Computed values

HSE06+BSE run on orthorhombic-I hafnia (Pbca, no. 61) finished: RI at 589 nm (incl. excitons) = 2.220; vs experimental value: HfO2 (phase not stated): refractive index 2.122 (at 589 nm)
HSE06+BSE run on rhombohedral lanthanum gallate (R-3c, no. 167), [0001]–[1-100] shear strain: +1.8% finished: RI at 589 nm (incl. excitons) = 2.179
HSE06+BSE run on lutetia (P-3m1, no. 164), constrained to the Tb2O3 lattice finished: RI at 589 nm (incl. excitons) = 2.183; vs experimental value: unstrained Lu2O3 (Ia-3): refractive index 1.93 (ceramic, at 532 nm)
G0W0+BSE run on Ge3Si3N8 (R3), +0.75% biaxial strain in the (0001) plane finished: RI at 589 nm (incl. excitons) = 2.258
HSE06+BSE run on Sr2MgH6 (P-3m1, no. 164), ε_[11-20] = -1%, uniaxial finished: RI at 589 nm (incl. excitons) = 2.365
HSE06+BSE run on Rn (Im-3m), at 6 GPa finished: RI at 589 nm (incl. excitons) = 2.113
HSE06+BSE run on Li2MgBr4 (Cmmm, no. 65), ε_[010] = -0.8%, uniaxial finished: RI at 589 nm (incl. excitons) = 2.029